Calculations on Cs2MgBr2Cl2 in No. 139 with revPBE0 yield a shear modulus (Hill average) of 7.09 GPa, a Young's modulus (Hill average) of 17.90 GPa, an elastic constant C11 of 26.58 GPa, an elastic constant C12 of 11.32 GPa, an elastic constant C13 of 5.81 GPa and an elastic constant C33 of 17.74 GPa.